Ga2SeS (R3m) was studied in r²SCAN+rVV10, where its ρ equals 4.51 g/cm³, its formation energy ΔE$_{cp}$ relative to the most competing phases equals 12 meV atom⁻¹ and its cohesion energy equals 3.67 eV atom⁻¹. Ge$_{2}$WO$_{5}$ (Cc) was studied in r2SCAN meta-GGA, where its ρ equals 5.19 g/cm³, its formation energy ΔE$_{cp}$ relative to the most competing phases equals 68 meV atom⁻¹ and its cohesion energy equals 5.52 eV atom⁻¹. BaPbSn (P-3m1) was studied in r²SCAN+rVV10, where its ρ equals 7.07 g/cm³, its formation energy ΔE$_{cp}$ relative to the most competing phases equals 10 meV atom⁻¹, its cohesion energy equals 3.61 eV atom⁻¹ and its D(E$_{F}$) equals 0.02 per eV per atom. Within r²SCAN+rVV10, Ca2SnGe5Se8 (Cmmm) is found to have a ρ of 5.25 g/cm³, a cohesion energy of 3.83 eV atom⁻¹ and a D(E$_{F}$) of 0.012 per eV per atom. CuFeVSe$_{4}$ (Imma) was studied in r²SCAN+rVV10, where its ρ equals 5.95 g/cm³, its formation energy ΔE$_{cp}$ relative to the most competing phases equals 49 meV atom⁻¹, its cohesion energy equals 4.08 eV atom⁻¹ and its D(E$_{F}$) equals 0.36 per eV per atom. Within r2SCAN meta-GGA, ScZr$_{3}$N$_{5}$ (Pnma) is found to have a ρ of 5.89 g/cm³, a formation energy ΔE$_{cp}$ relative to the most competing phases of 56 meV atom⁻¹ and a cohesion energy of 6.84 eV atom⁻¹. Within r²SCAN+U, beta-Ni$_{2}$P$_{2}$O$_{7}$ is found to have a ρ of 4.18 g/cm³ and a formation energy ΔE$_{cp}$ relative to the most competing phases of 10 meV atom⁻¹. When it is measured, the density is 4.1698 g/cm³ (β, single crystal, 853 K, X-ray density, high-temperature Weissenberg X-ray). Zr$_{3}$O (P6$_{3}$/mcm) was studied in r2SCAN meta-GGA, where its ρ equals 6.56 g/cm³, its formation energy ΔE$_{cp}$ relative to the most competing phases equals 79 meV atom⁻¹, its cohesion energy equals 6.42 eV atom⁻¹ and its D(E$_{F}$) equals 0.56 per eV per atom. SnMo$_{6}$S$_{8}$ Chevrel phase was studied in r²SCAN+rVV10, where its ρ equals 5.69 g/cm³, its formation energy ΔE$_{cp}$ relative to the most competing phases equals 30 meV atom⁻¹, its cohesion energy equals 5.04 eV atom⁻¹ and its D(E$_{F}$) equals 0.71 per eV per atom. Within r2SCAN meta-GGA, SrNbVO$_{6}$ (P4/mmm) is found to have a ρ of 4.76 g/cm³, a formation energy ΔE$_{cp}$ relative to the most competing phases of 146 meV atom⁻¹ and a cohesion energy of 6.17 eV atom⁻¹. Within r2SCAN meta-GGA, ZnScNb$_{2}$N$_{5}$ (Cm) is found to have a ρ of 5.57 g/cm³, a formation energy ΔE$_{cp}$ relative to the most competing phases of 120 meV atom⁻¹ and a cohesion energy of 5.78 eV atom⁻¹. Within r2SCAN meta-GGA, SrAg$_{2}$S$_{2}$ (I4$_{1}$/amd) is found to have a ρ of 5.11 g/cm³, a formation energy ΔE$_{cp}$ relative to the most competing phases of 5 meV atom⁻¹ and a cohesion energy of 3.74 eV atom⁻¹. B$_{6}$P (Cmce) was studied in r²SCAN+rVV10, where its ρ equals 2.49 g/cm³ and its cohesion energy equals 6.23 eV atom⁻¹. As measured, B6P (R-3m) has a density of 2.6 g/cm³ (crystal or theoretical maximum density). MnAl2VS5 (Pm) was studied in r2SCAN meta-GGA, where its ρ equals 2.99 g/cm³, its formation energy ΔE$_{cp}$ relative to the most competing phases equals 33 meV atom⁻¹ and its cohesion energy equals 4.54 eV atom⁻¹. PbSi$_{6}$ (P-3m1) was studied in r2SCAN meta-GGA, where its ρ equals 4.07 g/cm³, its formation energy ΔE$_{cp}$ relative to the most competing phases equals 24 meV atom⁻¹, its cohesion energy equals 4.38 eV atom⁻¹ and its D(E$_{F}$) equals 0.08 per eV per atom. Within r2SCAN meta-GGA, Y$_{3}$HfPt$_{4}$PbBi$_{3}$ (P-4m2) is found to have a ρ of 11.70 g/cm³, a formation energy ΔE$_{cp}$ relative to the most competing phases of 18 meV atom⁻¹, a cohesion energy of 5.32 eV atom⁻¹ and a D(E$_{F}$) of 0.01 per eV per atom.